La6Ir3Ge in P21/m / r2SCAN meta-GGA / states at Fermi level with spin-orbit coupling: 0.57 per eV per atom